DFT results

LDA+U predicts that MnAl2O4 spinel (#227) has a theoretical E_g^dir of 3.201 eV.
DFT (LDA) gives Sc3TaO7 (C2221) a theoretical E_g^dir of 3.489 eV.